First-principles data

Within PBEsol, CoNiPt2 (space group P-6m2, no. 187) is found to have an enthalpy of formation of -0.01 eV per atom. Within SevenNet-l3i5+D3(BJ) (machine-learned potential), In3GaSe3S (space group R3m, no. 160) is found to have an enthalpy of formation of -0.52 eV per atom.